formula & space group & system & functional & remark & result \\
\hline
RhNa$_2$CsCl$_6$ & No. 148 & 4 GPa & GGA-PBEsol & without LO-TO splitting & highest optical phonon frequency at Γ 344 cm^-1 \\
SrSnO2 & Pmmn & - & HSE & - & calculated min. direct gap 1.899 eV \\